{"formula": "CCHCHCHC* → CHCHCHC* + C* on Si-terminated Mo₃Si(110)", "xc": "r2SCAN+rVV10//rev-vdW-DF2", "remark": "the same calculation in rev-vdW-DF2 missed its lab check; the barrier may be too low, as DFT didn't follow the whole path", "Ea from the adsorbed reactant [eV]": 1.55}
{"formula": "HN(CH₃)₂* → N(CH₃)₂* + H* on Al/Sc-terminated Al₃Sc(111)", "xc": "rev-vdW-DF2", "remark": "this method missed its lab check", "Ea from the adsorbed reactant [eV]": 1.06, "apparent activation energy relative to the gas-phase reactant [eV]": -0.09}
{"formula": "elementary step CHCC* + * → CH* + C2* on Mo(321)", "xc": "rev-vdW-DF2", "remark": "this method missed its lab check", "Ea from the adsorbed reactant [eV]": 0.76}
{"formula": "CH₃CHC(O)CHCCHCHCH(ads) → CH₃CHC(O)CHCCHCHC(ads) + H(ads) on the Ru(0001) surface", "xc": "optB88-vdW//rev-vdW-DF2", "remark": "the same calculation in rev-vdW-DF2 missed its lab check", "Ea from the adsorbed reactant [eV]": 0.31}
{"formula": "CH₃CCH(a) → CH₃CC(a) + H(a) on the (110) face of CsCl-prototype RuSi terminated by both Ru and Si", "xc": "RPBE//rev-vdW-DF2", "Ea from the adsorbed reactant [eV]": 0.95, "apparent activation energy relative to the gas-phase reactant [eV]": 0.11}
{"formula": "the reaction cyclo[CH2CH2CH2CHCH]* → cyclo[CH2CH2CHCHCH]* + H* on Al/Ni-terminated NiAl(110)", "xc": "rev-vdW-DF2", "remark": "this method missed its lab check", "Ea from the adsorbed reactant [eV]": 1.11, "apparent activation energy relative to the gas-phase reactant [eV]": 0.59}
{"formula": "CH₃C(CH)OH(ads) → CH₃C(CH)O(ads) + H(ads) on the Ir(111) surface", "xc": "rev-vdW-DF2", "remark": "this method missed its lab check", "Ea from the adsorbed reactant [eV]": 0.54}
{"formula": "reaction RuCp2* → Ru(cyclo[CCHCHCHCH])(Cp)* + H* on Al-terminated RuAl(100) precovered with 22.3 Ru per nm²", "case": "1.61 nm² cell", "xc": "rev-vdW-DF2", "remark": "this method missed its lab check on clean surfaces' barriers; it may split as it lands; the barrier may be far too high, as the path may not begin at the reactant's lowest pose; the program warned about an electronic state; the search may have missed a lower arrangement of the layer", "Ea from the adsorbed reactant [eV]": 1.32}
{"formula": "the reaction CH3N* → CH2N* + H* on Cu(111)", "xc": "optB88-vdW//rev-vdW-DF2", "remark": "the same calculation in rev-vdW-DF2 missed its lab check", "Ea from the adsorbed reactant [eV]": 1.16}
{"formula": "Br loss from SiBrCH₃* to give SiCH₃* and Br* on the Si-terminated (210) facet of TiSi (axis convention b < c < a)", "xc": "r2SCAN+rVV10//rev-vdW-DF2", "remark": "the same calculation in rev-vdW-DF2 missed its lab check", "Ea from the adsorbed reactant [eV]": 0.23}
{"formula": "the reaction cyclo[CH2CH2CH2CHCHCH]* → chd* + H* on Co(0001)", "case": "chd: 1,3-cyclohexadiene", "xc": "r2SCAN+rVV10//rev-vdW-DF2", "remark": "the same calculation in rev-vdW-DF2 missed its lab check", "Ea from the adsorbed reactant [eV]": 0.20}
{"formula": "Ti(NH)Br* → Ti(NH)* + Br* on N/Ti-terminated TiN(100)", "xc": "optB88-vdW//rev-vdW-DF2", "remark": "the same calculation in rev-vdW-DF2 missed its lab check; the top lies below the separated reactants or products", "Ea from the adsorbed reactant [eV]": 1.28}
{"formula": "HCHO* → CH₂* + O* on Ni/Si-terminated NiSi(111)", "xc": "optB88-vdW//rev-vdW-DF2", "remark": "the same calculation in rev-vdW-DF2 missed its lab check", "Ea from the adsorbed reactant [eV]": 0.74, "apparent activation energy relative to the gas-phase reactant [eV]": -1.52}
{"formula": "reaction HF* → F* + H* on Al-terminated θ-CuAl2(001) precovered with 10.9 F per nm²", "case": "1.46 nm² cell", "xc": "RPBE//rev-vdW-DF2", "remark": "the surface itself rearranges; the layer rearranges into a lower form than its reference; the layer has a lower arrangement that the search missed; the barrier may be too high, as the path starts above the reactants' lowest state; counts from the reactant's rearranged layer; the top may be too high, as its layer is in a higher form than the reactant's; the search may have missed a lower arrangement of the layer; may include a further rebuilding of the surface; the saddle is mainly another motion than the bond's breaking", "Ea from the adsorbed reactant [eV]": 0.82}
{"formula": "the reaction MoO(NH2)* → Mo(NH)(OH)* on Mo/N-terminated β-Mo2N(001)", "xc": "optB88-vdW//rev-vdW-DF2", "remark": "the same calculation in rev-vdW-DF2 missed its lab check; a much lower path may exist", "Ea from the adsorbed reactant [eV]": 2.61}
{"formula": "the reaction AlH2(N(CH3)3)* → AlH(N(CH3)3)* + H* on Al/Rh-terminated RhAl(110)", "xc": "optB88-vdW//rev-vdW-DF2", "remark": "the same calculation in rev-vdW-DF2 missed its lab check", "Ea from the adsorbed reactant [eV]": 0.09}
{"formula": "bond scission in adsorbed SiClF yielding SiCl* + F* on the Si/Ti-terminated (131) plane of the C54 polymorph of TiSi₂ (Miller indices for a < b < c)", "xc": "RPBE//rev-vdW-DF2", "Ea from the adsorbed reactant [eV]": 0.16}
{"formula": "reaction Al(CH3CH(CH2)CH3)(CH3CH(CH3)O)* → Al(CH3CH(CH3)O)* + CH3CH(CH2)CH3* on Al-terminated Al3Ti(110)", "xc": "rev-vdW-DF2", "remark": "this method missed its lab check", "Ea from the adsorbed reactant [eV]": 1.00}
{"formula": "transfer of one hydrogen atom from NH₃* to the surface, leaving NH₂*, on Rh(111) initially covered with 1.3 Cp rings/nm²", "case": "1.57 nm² cell", "xc": "r2SCAN+rVV10//rev-vdW-DF2", "remark": "the same calculation in rev-vdW-DF2 missed its lab check on clean surfaces' barriers; the slab's lower magnetic state isn't used", "Ea from the adsorbed reactant [eV]": 1.36, "activation energy of the reverse reaction from the separately adsorbed products [eV]": 1.39, "apparent activation energy relative to the gas-phase reactant [eV]": 0.27}
{"formula": "conversion of Ta(NH₃)Br₃* to Ta(HBr)(NH₂)Br₂* on N-terminated ε-TaN(101̄1)", "xc": "RPBE//rev-vdW-DF2", "remark": "only an estimate, as no saddle converged", "Ea from the adsorbed reactant [eV]": 1.84}
{"formula": "reaction W((CH3)3CN)2(N(CH3)2)2* → W((CH3)3CN)2(CH3NCH2)(N(CH3)2)* + H* on W(110)", "xc": "rev-vdW-DF2", "remark": "this method missed its lab check", "Ea from the adsorbed reactant [eV]": 0.54, "apparent activation energy relative to the gas-phase reactant [eV]": -4.04}
{"formula": "the reaction CH2N* → CH2* + N* on Si-terminated tetragonal MoSi2(112)", "xc": "RPBE//rev-vdW-DF2", "remark": "the surface itself rearranges", "Ea from the adsorbed reactant [eV]": 0.89}
{"formula": "reaction cyclo[CH2CH2CHCHCH]* → CpH* + H* on Si-terminated IrSi(011) (axes b < a < c)", "xc": "rev-vdW-DF2", "remark": "this method missed its lab check", "Ea from the adsorbed reactant [eV]": 1.11}
{"formula": "the reaction cyclo[CH(SiCl2)CHCHCHCH]* → (Cp)* + SiCl2* on Si-terminated CoSi2(111)", "xc": "RPBE//rev-vdW-DF2", "Ea from the adsorbed reactant [eV]": 0.38}
{"formula": "SiO* → O* + Si* on Si-terminated tetragonal WSi₂(112)", "xc": "RPBE//rev-vdW-DF2", "Ea from the adsorbed reactant [eV]": 0.46, "apparent activation energy relative to the gas-phase reactant [eV]": -1.51}
{"formula": "loss of one CH₃CH(CH₂)CH₃ ligand from Al(CH₃CH(CH₂)CH₃)2(acac)* to form Al(CH₃CH(CH₂)CH₃)(acac)* and CH₃CH(CH₂)CH₃* on the Al/Ir termination of IrAl(110)", "case": "acac: acetylacetonate", "xc": "r2SCAN+rVV10//rev-vdW-DF2", "remark": "the same calculation in rev-vdW-DF2 missed its lab check; DFT didn't follow the whole path", "Ea from the adsorbed reactant [eV]": 0.25, "apparent activation energy relative to the gas-phase reactant [eV]": -2.03}
{"formula": "elementary step Ta(CH₃)₃Cl₂* + * → Ta(CH₃)₂Cl₂* + CH₃* on Si-terminated TaSi₂(101̄2)", "xc": "RPBE//rev-vdW-DF2", "remark": "the reactant is unbound in this method, so this means little", "Ea from the adsorbed reactant [eV]": 0.31}
{"formula": "surface decomposition of CH₃O* to CH₃* + O* on the Si termination of NbSi₂(101̄2)", "xc": "r2SCAN+rVV10//rev-vdW-DF2", "remark": "the same calculation in rev-vdW-DF2 missed its lab check; a structure isn't fully relaxed; the surface itself rearranges", "Ea from the adsorbed reactant [eV]": 1.46}
{"formula": "CHC(a) → CH(a) + C(a), CoSi(100), Co/Si termination", "xc": "optB88-vdW//rev-vdW-DF2", "remark": "the same calculation in rev-vdW-DF2 missed its lab check", "Ea from the adsorbed reactant [eV]": 1.55}
{"formula": "CH₂N* → HCN* + H* on Al/Co-terminated CoAl(110)", "xc": "rev-vdW-DF2", "remark": "this method missed its lab check", "Ea from the adsorbed reactant [eV]": 0.89}
{"formula": "reaction Zr(cyclo[CCHCHCHCH])* → Zr* + cyclo[CCHCHCHCH]* on Si-terminated ZrSi2(021) (axes c < a < b)", "xc": "RPBE//rev-vdW-DF2", "Ea from the adsorbed reactant [eV]": 2.18}
{"formula": "reaction Al(CH3)2(Cp)* → Al(CH3)2* + (Cp)* on Al-terminated Al3Ta(110)", "xc": "optB88-vdW//rev-vdW-DF2", "remark": "the same calculation in rev-vdW-DF2 missed its lab check; the barrier may be far too high, as the path may not begin at the reactant's lowest pose", "Ea from the adsorbed reactant [eV]": 0.37, "apparent activation energy relative to the gas-phase reactant [eV]": -1.10}